Simulation summary

NbVS2Se2, two-dimensional crystal; DFT (PBEsol) (remark: doubtful); net magnetic moment: 0.11 μB/atom
Al6Se5S [Cm]; PET-OMat-S+D3(BJ) (machine-learned potential); lowest optical phonon at the zone centre (negative if imaginary): 43.28 cm⁻¹
Ba2La2MnO6 [I4/mmm]; PET-OMat-S (machine-learned potential) (remark: without LO-TO splitting); highest zone-center phonon frequency: 664 cm-1
Ga2AlN3 [P3m1], P3m1 order with 17% unlike pairs; DFT (PBE) (remark: doubtful: it includes the strain energy of another functional's geometry); energy relative to the P3m1 order with 33% unlike pairs: -0.920 meV/atom